Calculated properties

At the MACE-MPA-0 (machine-learned potential) level, a Co-for-Rh substitution in tetragonal Rh2YSi2 in I4/mmm (1-in-10 replacement) shows a substitution energy of 0.9 eV. At the SCAN level, a Sb-for-Bi substitution in cubic Bi2K in Fd-3m (1-in-16 replacement) (remark: doubtful: it includes the strain energy of another functional's geometry) shows a substitution energy of 0.1 eV. At the DFT-PBEsol level, an In-for-Si substitution in zinc-blende Si0.5Ge0.5 in F-43m (1-in-16 replacement) shows a substitution energy of 0.7 eV. At the DFT (r2SCAN) level, a Ga-for-Si substitution (site 1 of 2) in 6R-CaSi2 in R-3m (1-in-16 replacement) (remark: doubtful: it includes the strain energy of another functional's geometry) shows a substitution energy of -0.3 eV.